{"compound": "H-terminated Si(001)-(2×1) with nonrebonded SB steps", "system": "reaction SiH2(g) + H* → SiH3* (insertion in a surface bond) at a surface Si atom at a step's edge, in-plane supercell area 4.73 nm²", "method": "r2SCAN+rVV10", "d(Si-Si) of the new bond, product [Å]": 2.35, "new Si-H bond length in the product [Å]": 1.48}